Computed values

InAl3BSb5 [R3m] by HSE06 => DOS within ~0.2 eV of EF 0.026 states/eV per atom
orthorhombic NiGe [Pnma], +0.8% biaxial strain in the (010) plane by HSE06 => DOS within ~0.2 eV of EF 0.195 states/eV per atom, strain energy 0.936 meV per atom, mean in-plane stress σ∥ (positive = tensile) 1.334 GPa
Pt3Se4Te2 [P3m1, no. 156], at 2 GPa by LDA => DOS within ~0.2 eV of EF 0.347 states/eV per atom
SnRh3 [Pm-3m, no. 221] by LDA (VWN) => DOS within ~0.2 eV of EF 1.116 states/eV per atom, average Fermi velocity 3.103 10⁵ m/s
V3MoC4 [Pmm2, no. 25] by vdW-DF-C09 => DOS within ~0.2 eV of EF 0.749 states/eV per atom
ZnNiRhHf [I-4m2, no. 119] by SCAN => DOS within ~0.2 eV of EF 0.305 states/eV per atom, average Fermi velocity 6.382 10⁵ m/s
Sc4AsSb3 [Cmmm, no. 65] by AM05 => DOS within ~0.2 eV of EF 0.189 states/eV per atom
PtB [P-3m1] by PBEsol => DOS within ~0.2 eV of EF 0.087 states/eV per atom, Drude plasma energy ħω_p averaged over directions 3.176 eV, ab-plane unscreened plasma frequency 3.608 eV, ωp ∥ c 2.056 eV, directionally averaged resistivity–mean free path product 35.03 10⁻¹⁶ Ω m², in-plane ρλ product 26.81 10⁻¹⁶ Ω m²
Cr2Ta3 [I4/mmm, no. 139], constrained to the Ta3Mo2 lattice by PBEsol => DOS within ~0.2 eV of EF 1.297 states/eV per atom
Zn4MgTe5 [R-3m, no. 166] by r2SCAN => DOS within ~0.2 eV of EF 0.343 states/eV per atom
GaTaP [P4/nmm, no. 129], constrained to the TaSiP lattice by r²SCAN+SOC => DOS within ~0.2 eV of EF 0.333 states/eV per atom
Al2Fe7 [P-3m1, no. 164], +3.6% biaxial strain parallel to (0001), zero out-of-plane strain by PBEsol => DOS within ~0.2 eV of EF 0.767 states/eV per atom, spin polarisation near the Fermi level -20.20 %, largest atomic spin magnetic moment 2.447 μB, strain energy 34.20 meV per atom, mean in-plane stress σ∥ (positive = tensile) 12.81 GPa
titanium monophosphide [Fm-3m, no. 225], constrained to the AlP lattice by PBEsol => DOS within ~0.2 eV of EF 0.693 states/eV per atom, average Fermi velocity 4.903 10⁵ m/s
W2Si3C5 [P3m1, no. 156] by LDA => DOS within ~0.2 eV of EF 0.359 states/eV per atom
Sn2CuNiCo [P3m1, no. 156], ε_biax = -2% in the (11-20) plane by vdW-DF-cx => DOS within ~0.2 eV of EF 0.590 states/eV per atom, strain energy 9.195 meV per atom, mean in-plane stress σ∥ (positive = tensile) -5.090 GPa
Ag2Cu3Pt [P-3m1, no. 164], constrained to the NiCu3Ag2 lattice by r2SCAN => DOS within ~0.2 eV of EF 0.302 states/eV per atom
Mo2TiSe6 [P3m1, no. 156], -1.5% biaxial strain parallel to (0001), zero out-of-plane strain by r²SCAN+D3(BJ) => DOS within ~0.2 eV of EF 0.137 states/eV per atom, strain energy 6.477 meV per atom, mean in-plane stress σ∥ (positive = tensile) -3.431 GPa
tetragonal yttrium disilicide, +1.5% biaxial strain parallel to (001), zero out-of-plane strain by HISS => DOS within ~0.2 eV of EF 0.299 states/eV per atom
Al4AuRhY2 [Amm2, no. 38] by HISS+SOC => DOS within ~0.2 eV of EF 0.310 states/eV per atom
YIr2Ga2 [I4/mmm] by OFR2 => DOS within ~0.2 eV of EF 0.441 states/eV per atom
LaTiNiAs2 [I-4m2] by optB86b-vdW => DOS within ~0.2 eV of EF 0.992 states/eV per atom
Zn3Au2Pt [P4/mmm, no. 123] by SG4 => DOS within ~0.2 eV of EF 0.289 states/eV per atom
Zn5GaSn [P4/mmm] by r²SCAN+SOC => DOS within ~0.2 eV of EF 0.320 states/eV per atom
AuCaSi3 [I4mm, no. 107], constrained to the CaCuSi3 lattice by rev-vdW-DF2 => DOS within ~0.2 eV of EF 0.241 states/eV per atom
Sc3Pd2Pt [P4/mmm] by LDA => DOS within ~0.2 eV of EF 0.652 states/eV per atom
Sc3Te2Se [P-3m1, no. 164], uniaxial [0001] strain of -4.5%, laterally clamped by SCAN => DOS within ~0.2 eV of EF 0.655 states/eV per atom
Bi2Hf3 [R-3m, no. 166] by HSE06 => DOS within ~0.2 eV of EF 0.451 states/eV per atom
TiPt4Al3 [I4/mmm], on the lattice of TiRu4Al3 by HSE06 => DOS within ~0.2 eV of EF 0.291 states/eV per atom
CrVMoWC2 [P4mm, no. 99], constrained to the NbMoVCrC2 lattice by PBEsol => DOS within ~0.2 eV of EF 0.518 states/eV per atom
Bi3AuNi [P21/m, no. 11], +2.25% [010]/[001] shear strain by HSE06 => DOS within ~0.2 eV of EF 0.364 states/eV per atom, strain energy 0.311 meV per atom, shearing stress 0.212 GPa
AgLaMg4 [P4/mmm, no. 123] by AM05 (remark: doubtful) => DOS within ~0.2 eV of EF 0.566 states/eV per atom
Al5Sr [F-43m, no. 216], constrained to the SrMg5 lattice by HSE06 (remark: doubtful) => DOS within ~0.2 eV of EF 0.634 states/eV per atom